{"compound": "monoclinic HfO₂", "space_group": "P2₁/c, No. 14", "system": "F–Si complex (FO–SiHf), charge 0, spin 1/2, on the O site with 3 Hf at a mean 2.08 Å, about C1 symmetry, nucleus: O with 1 Si at 1.72 Å and 3 Hf at 2.19 to 2.37 Å, 1.72 Å from the atom with the most spin", "method": "r2SCAN on HSE06 geometries", "CQ(¹⁷O) [MHz]": -2.95, "integrated spin magnetization in the atom's Voronoi volume [electrons]": 0.039}
{"compound": "HfZrO₄ (hafnium zirconium oxide)", "space_group": "Pc, No. 7", "system": "La–Y complex (LaHf–YHf), polar orthorhombic phase, Hf and Zr in alternate (001) planes, charge -1, spin 1/2, about C1 symmetry, nucleus: Zr with 7 O at 2.04 to 2.30 Å, 4.04 Å from the atom with the most spin", "method": "HSE06 hybrid DFT", "remark": "this charge is never the stable one; the isotropic part is numerically unsure by about 3 MHz; the isotropic part lacks core polarization", "A(⁹¹Zr) principal value (smallest in magnitude) [MHz]": -9.76, "intermediate-magnitude principal value of the ⁹¹Zr hyperfine tensor [MHz]": -10.1, "largest-magnitude principal value of the ⁹¹Zr hyperfine tensor [MHz]": -25.9}
{"compound": "reaction Cu(hfac)(vtms)(g) + 2 Al(CH3)3(g) + 2 H2(g) → CuAl(s) + Al(hfac)(CH3)2(g) + vtms(g) + 4 CH4(g)", "system": "hfac: hexafluoroacetylacetonate, vtms: vinyltrimethylsilane, SiC5H12", "method": "ωB97M-V with measured sublimation enthalpies and rev-vdW-DF2's formation energy of the solid", "remark": "this method missed its lab check", "reaction enthalpy ΔH at T = 298 K [eV]": -4.75}
{"compound": "rutile TiO2", "space_group": "P42/mnm", "system": "Ni on Ti's site, net spin 1 μB at charge +1 and 0 μB at charge 0", "method": "HSE06 hybrid DFT", "remark": "one charge is never the lowest (negative U); the spin is unsure; the same atoms are lower as another defect; depends on the cell's size; the host itself traps this carrier about as well", "transition level ε(+/0) measured from the VBM [eV]": 0.39, "transition level ε(+/0) measured down from the CBM [eV]": 3.03}